First-principles data

Sc2Ru12P7 (#174) / r²SCAN / smallest principal value of unscreened ħω_p 1.35 eV / energy of the lowest plasmon mode 22.39 eV / width of the hyperbolic frequency range 0.00 eV
Nb7S8 (P3m1) / r²SCAN / smallest principal value of unscreened ħω_p 1.50 eV
monoclinic Ni4B3 / r²SCAN / smallest principal value of unscreened ħω_p 2.76 eV / energy of the lowest plasmon mode 23.12 eV / width of the hyperbolic frequency range 0.00 eV
Fe2NiPt3 (Cmmm) / r²SCAN / smallest principal value of unscreened ħω_p 5.79 eV / energy of the lowest plasmon mode 23.29 eV
NbCrB4 (#191) / r²SCAN / smallest principal value of unscreened ħω_p 3.53 eV / energy of the lowest plasmon mode 23.54 eV
Ta4W3 (#139) / r²SCAN / smallest principal value of unscreened ħω_p 6.01 eV / energy of the lowest plasmon mode 21.62 eV / width of the hyperbolic frequency range 0.00 eV
Fe2AlSi (#123) / r²SCAN / smallest principal value of unscreened ħω_p 4.80 eV / energy of the lowest plasmon mode 23.10 eV / width of the hyperbolic frequency range 0.00 eV
Mg2Ir5AlB2 (P4/mbm) / r²SCAN / smallest principal value of unscreened ħω_p 3.89 eV / energy of the lowest plasmon mode 21.96 eV / width of the hyperbolic frequency range 0.00 eV
TaMn2B4 (#71) / r²SCAN / smallest principal value of unscreened ħω_p 3.74 eV / energy of the lowest plasmon mode 23.39 eV / width of the hyperbolic frequency range 0.00 eV
UTaB4 (#191) / r²SCAN / smallest principal value of unscreened ħω_p 2.48 eV / energy of the lowest plasmon mode 20.85 eV / width of the hyperbolic frequency range 0.00 eV
Ir3GaAl2 (#123) / r²SCAN / smallest principal value of unscreened ħω_p 4.23 eV / energy of the lowest plasmon mode 19.76 eV / width of the hyperbolic frequency range 0.00 eV
Rh2Si (#62) / r²SCAN / smallest principal value of unscreened ħω_p 2.89 eV
Ta8B11 (#44) / r²SCAN / smallest principal value of unscreened ħω_p 3.83 eV / energy of the lowest plasmon mode 22.26 eV / width of the hyperbolic frequency range 0.00 eV
Fe2AlB2 (#127) / r²SCAN / smallest principal value of unscreened ħω_p 2.30 eV / energy of the lowest plasmon mode 23.82 eV / width of the hyperbolic frequency range 0.00 eV
MnFe4SiB2 (#140) / r²SCAN / smallest principal value of unscreened ħω_p 3.42 eV / energy of the lowest plasmon mode 22.45 eV
Pd6B (#70) / r²SCAN / smallest principal value of unscreened ħω_p 5.27 eV / energy of the lowest plasmon mode 22.99 eV